Rh4La8Ca (space group C2/m) by r²SCAN -> minimum lanthanum–rhodium bond distance d_min 2.85 Å, minimum calcium–lanthanum bond distance d_min 4.11 Å